Calculated properties

rev-vdW-DF2 predicts that AlTiGeN (space group P-6m2) has a unit-cell parameter a of 3.087 angstrom, a lattice parameter c of 15.93 angstrom, a calculated density of 4.079 g/cc, a nearest-neighbor distance averaged over all atoms of 2.358 angstrom, a min. Ti–1NN distance of 1.911 angstrom and a longest Ti bond length in the first coordination shell of 1.911 angstrom.